First-principles data

rev-vdW-DF2 run on reaction Ru(C2H5)Cp(CO)2* → Ru(C2H5)(CO)2* + (Cp)* on Ru(10-15) precovered with 4.1 C2H5 per nm², 1.69 nm² of surface per periodic cell (remark: the barrier may be far too high, as the path may not begin at the reactant's lowest pose; the saddle has no imaginary mode on a rigid slab; DFT didn't follow the whole path) finished: r(Ru···C) of the scissile bond in the transition structure = 2.17 Å, Q_ads^TS (Bader, net) = -1.18 e, ΔZPE‡ (forward) = -0.06 eV